Simulation summary

| crystal | space group | case | theory | remark | result |
|---|---|---|---|---|---|
| LaLuO3 (lanthanum lutetium oxide) | P63/mmc | at 4 GPa | PBE | doubtful: it includes the strain energy of another functional's geometry | enthalpy relative to the R-3c structure -5.09 meV/atom |
| Al2InGaO6 | R3 | +1% biaxial strain in the (0001) plane | PBE | - | lattice constant a 5.120 Å; lattice constant c 13.41 Å; density 5.474 g/cm³; mean distance to the nearest neighbour 1.937 Å; shortest distance from Al to its first shell of neighbours 1.899 Å; longest distance from Al to its first shell of neighbours 2.023 Å |
| AlGaAs2 | Cm | - | SevenNet-l3i5 (machine-learned potential) | - | volume 23.7 Å³/atom |
| Ba3ZrTi2O9 | Pmm2 | +1% uniaxial strain along [001] | PBEsol | doubtful | hole mass (harmonic mean over directions) 1.309 m_e |